First-principles data

With DFT-r2SCAN, we obtain for a (100)-oriented surface of V7Co [I4/mmm] (t_film = 6.2 Å) a mean density of states in a window of roughly ±0.2 eV centred on EF of 1.286 states/eV per atom.

With DFT-PBEsol, we obtain for the (110) surface of Ti2CoCu [Fm-3m] (4.2 Å film) a mean density of states in a window of roughly ±0.2 eV centred on EF of 1.266 states/eV per atom.

Calculations on a (101)-oriented surface of Y5CuGa4 [P4/mmm] (t_film = 13.7 Å) with HISS yield a mean density of states in a window of roughly ±0.2 eV centred on EF of 0.466 states/eV per atom.

With vdW-DF2, we obtain for a (11-20)-oriented surface of YNi2CuGa4 [R-3m] (t_film = 10.1 Å) a mean density of states in a window of roughly ±0.2 eV centred on EF of 0.467 states/eV per atom.

Calculations on a (0001)-oriented surface of plutonium(III) chloride (PuCl3) [P63/m] (t_film = 6.2 Å) with DFT-PBEsol (remark: doubtful) yield a mean density of states in a window of roughly ±0.2 eV centred on EF of 2.330 states/eV per atom and a spin polarization P close to the Fermi level of 100 %.

Calculations on a (11-20)-oriented surface of TaNb2VN4 [P3m1] (t_film = 7.2 Å) with optPBE-vdW yield a mean density of states in a window of roughly ±0.2 eV centred on EF of 0.460 states/eV per atom, a spin polarization P close to the Fermi level of -13.89 % and a maximum local spin moment of 0.732 μB.

With rVV10, we obtain for a two-dimensional (2D) nanosheet of 1T-niobium(IV) telluride (2 layers thick) a mean density of states in a window of roughly ±0.2 eV centred on EF of 0.684 states/eV per atom.

With DFT-PBEsol, we obtain for a (001)-oriented surface of TiTa6W5 [Immm] (t_film = 13.6 Å) a mean density of states in a window of roughly ±0.2 eV centred on EF of 0.988 states/eV per atom.

With DFT (LDA), we obtain for a (110)-oriented surface of MgHfPtZn [F-43m] (t_film = 9.1 Å) a mean density of states in a window of roughly ±0.2 eV centred on EF of 0.639 states/eV per atom.

With rev-vdW-DF2, we obtain for a (11-20)-oriented surface of Ti3MoC4 [R-3m] (t_film = 4.6 Å) a mean density of states in a window of roughly ±0.2 eV centred on EF of 0.523 states/eV per atom.

With DFT-r2SCAN, we obtain for the (100) surface of SrRhPdP2 [I-4m2] (8.3 Å film) a mean density of states in a window of roughly ±0.2 eV centred on EF of 0.452 states/eV per atom.

Calculations on a sheet of V2CAs2 [R-3m] (2 layers) with HSE06+D3(BJ) yield a mean density of states in a window of roughly ±0.2 eV centred on EF of 0.368 states/eV per atom.